Computed values

| formula | system | method | remark | result |
|---|---|---|---|---|
| mono-H-terminated Si(100)-(2×1) (one H bonded to each dimer atom) | etch step (*Si)2(*SiH)SiH + H2O(g) → (*Si)(*SiH)SiH(OH) + *SiH (H2O breaking the Si-Si back bond), surface unit cell of 1.18 nm² | r2SCAN+rVV10 | not checked against measurements | adsorption energy before reaction (negative if bound) -0.25 eV; reaction energy from the separated reactants to the product -0.06 eV |
| α-cristobalite SiO2(101) with 4.9 single silanols per nm² | etch step (*O)2SiF2 + FNO(g) → (*O)SiF3 + *ONO (FNO breaking the Si-O back bond; once the site has reacted with 1 HF), 1.63 nm² cell | RPBE//r2SCAN+rVV10 | not checked against measurements | reactant adsorption energy (negative if bound) -0.13 eV; reaction energy from separated reactants to product 0.44 eV; E(product) − E(separated reactants) at the best site found 0.30 eV |
| clean GaAs(001)-c(4×4)β surface | reaction Si2H6(g) → SiH3* + SiH3* (dissociative adsorption) at the two atoms of one dimer (bare As and bare As), dimer at the centre of its block, simulation cell of 1.28 nm² | rev-vdW-DF2//r2SCAN+rVV10 | not checked against measurements | adsorption energy before reaction (negative if bound) -0.32 eV |
| GaN(0001), with three F for every four top Ga atoms | etch step *GaF + HF(g) → *GaF-F + H (on 1 N) (HF splitting its H-F bond), N site with initial N–Ga bond lengths of 1.95, 1.95, 1.95 and 1.97 Å, cell area 1.05 nm² | rev-vdW-DF2//r2SCAN+rVV10 | not checked against measurements; the polar slab has an unscreened field | adsorption energy before reaction (negative if bound) -1.05 eV; reaction energy from the separated reactants to the product -0.28 eV |
| HfO2(-111) (monoclinic phase, bare surface) | etch step Br2(g) → Br (on 1 Hf and 1 O) + Br (on 2 Hf) (Br2 breaking its Br-Br bond), surface unit cell of 1.31 nm² | ωB97M-V//r2SCAN+rVV10 | not checked against measurements | adsorption energy before reaction (negative if bound) -0.67 eV; reaction energy from the separated reactants to the product -1.12 eV |
| chlorine-terminated Si(001)-2×1 surface | reaction Ge2H6(g) + Cl* → GeH3* + GeH3Cl(g) (exchange with a surface group; the two bonds swap partners) at a surface Ge atom next to Ge, surface cell area 2.36 nm² | rev-vdW-DF2//r2SCAN+rVV10 | not checked against measurements | adsorption energy before reaction (negative if bound) -0.22 eV; reaction energy after desorption of the gaseous product, relative to the separated reactants -0.30 eV; reaction energy to the adsorbed product state, referenced to the separated reactants, before desorption -0.15 eV |
| 4H-SiC(0001) surface with each topmost Si atom terminated by one H atom | etch step (*C)3SiH + CF3(g) → (*C)3Si• + CHF3(g) (CF3• taking H), 0.98 nm² supercell | RPBE//r2SCAN+rVV10 | not checked against measurements; on the hexagonally stacked one of this polytype's two terraces | reactant adsorption energy (negative if bound) 0.09 eV; relative energy of the separated products (separated reactants = 0) -0.80 eV; E(adsorbed products) − E(separated reactants) -0.78 eV; desorption energy E_des of the volatile product -0.02 eV |
| amorphous-phase Al2O3, θ(F) = 7.2 nm⁻² | ligand transfer F* + AlCl(CH3)2 → Cl* + AlF(CH3)2, which hands Cl to a top Al atom (originally bonded to 2 O and 2 F), surface unit cell of 1.11 nm² | r2SCAN+rVV10 | not checked against measurements; one patch of a glass that a learned potential made; the surface is metastable, as it has a lower form | adsorption energy before reaction (negative if bound) -1.98 eV; ΔE_r from isolated reactants to desorbed products 0.02 eV; reaction energy to the adsorbed products, referenced to the separated reactants, excluding desorption -1.25 eV; ΔE_des of the gaseous product 1.27 eV |